{"compound": "Au13In3", "space_group": "#187", "system": "substitutional Cd on the In site (site 1 of 2), 1 in 6", "method": "DFT-r2SCAN", "remark": "doubtful", "substitution energy [eV]": -0.06}
{"compound": "Ta2NbCN2", "space_group": "#8", "system": "substitutional W on the Ta site (site 2 of 4), 1 in 12", "method": "MS-B86bl", "remark": "doubtful: it includes the strain energy of another functional's geometry", "substitution energy [eV]": 0.56}
{"compound": "D022 VAl3", "space_group": "I4/mmm", "system": "Pt substituting for Al (site 1 of 2), 1 in 27", "method": "DFT-HSE06", "substitution energy [eV]": 0.23}
{"compound": "magnesium orthosilicate (Mg2SiO4)", "space_group": "#164", "system": "substitutional Bi on the Mg site (site 2 of 2), 1 in 12", "method": "DFT-r2SCAN", "substitution energy [eV]": 8.21}
{"compound": "Cd2HgZn3S6", "space_group": "P3m1", "system": "Sb substituting for S (next to 1 Hg and 3 Zn), 1 in 18", "method": "N12", "remark": "doubtful: it includes the strain energy of another functional's geometry", "substitution energy [eV]": 2.40}
{"compound": "SrIrIn4", "space_group": "#51", "system": "substitutional Pb on the In site (next to 2 Ir), 1 in 16", "method": "rMS-RPBEl", "remark": "doubtful: it includes the strain energy of another functional's geometry", "substitution energy [eV]": 0.76}
{"compound": "Ba3Ga2Al3", "space_group": "#194", "system": "substitutional In on the Ga site, 1 in 8", "method": "DFT (LDA)", "remark": "doubtful: it includes the strain energy of another functional's geometry", "substitution energy [eV]": 0.04}
{"compound": "hafnium disilicide (HfSi2)", "space_group": "#15", "system": "substitutional Pb on the Si site (next to 6 Hf and 2 Si), 1 in 20", "method": "r²SCAN+rVV10", "substitution energy [eV]": 2.43}
{"compound": "Sc2GeSe4", "space_group": "#160", "system": "substitutional As on the Se site (site 1 of 4), 1 in 16", "method": "r²SCAN+rVV10", "substitution energy [eV]": 1.21}
{"compound": "Mg3VRh4", "space_group": "R-3m", "system": "Fe substituting for Rh (next to 7 Mg, 6 Rh and 1 V), 1 in 16", "method": "SevenNet-l3i5 (machine-learned potential)", "substitution energy [eV]": 1.51}
{"compound": "In7AlP2Sb6", "space_group": "#6", "system": "substitutional Se on the P site (next to 4 In), 1 in 4", "method": "DFT-HSE06", "remark": "doubtful: it includes the strain energy of another functional's geometry", "substitution energy [eV]": -0.23}
{"compound": "strontium orthostannate (Sr2SnO4)", "space_group": "#138", "system": "substitutional As on the O site (site 3 of 3), 1 in 16", "method": "DFT-r2SCAN", "substitution energy [eV]": 6.33}